Computed values

According to PBEsol+DMFT at 600 K with a fixed double counting, NdVGe3 (space group P6_3/mmc, no. 194) (remark: 4f levels left out) has a magnetic-ion character at the poorer band edge in DMFT, set to 0 if gapless or if a wide band determines the gap of 0.00 %. According to r2SCAN, YNiSi3 (space group Cmmm, no. 65) has an enthalpy of formation of -0.7 eV atom⁻¹. At the r2SCAN level, Ag2HgSiSeS3 (space group Cm, no. 8) shows a bulk modulus B of 54 GPa. At the G₀W₀@r2SCAN level, K3PO4 (space group Pnma, no. 62) shows a computed Eg,dir − Eg (G0W0, no excitonic effects) of 0.00 eV. At the HSE06 level, BaPtI6 (space group R-3) shows a computed minimum direct band gap of 1.82 eV and a computed band gap including spin-orbit coupling of 1.38 eV. According to r2SCAN, MgTa2N3 (space group P6_3/mcm, no. 193) has a magnetic moment of 0.0 μB per atom. According to r2SCAN, Ti5Ge3 (space group P6_3/mcm, no. 193) has a magnetic moment of 0.0 μB per atom. According to r2SCAN, CrFeAs (space group P-62m, no. 189) has a volumetric mass density of 6.97 g/cc, an E_compound − E_competing phases of 127 meV/atom, a cohesive energy of the solid of 3.82 eV atom⁻¹ and a N(EF) of 0.70 per eV per atom. At the r2SCAN level, CaNbO4 (space group P-1, no. 2) shows a computed energy gap of 3.5 eV. According to r2SCAN, Sc3NiC4 (space group Immm, no. 71) has a volumetric mass density of 4.52 g/cc, an E_compound − E_competing phases of -11 meV/atom, a cohesive energy of the solid of 6.43 eV atom⁻¹ and a N(EF) of 0.21 per eV per atom. At the derived from DFT (r2SCAN) level, Cu2GaAlS4 (space group I-4) shows a r2SCAN mean-field band gap underlying one-shot GW of 1.68 eV. According to r2SCAN+D4, C12TeF10 (space group P21) has a lattice energy of 108.1 kJ/mol.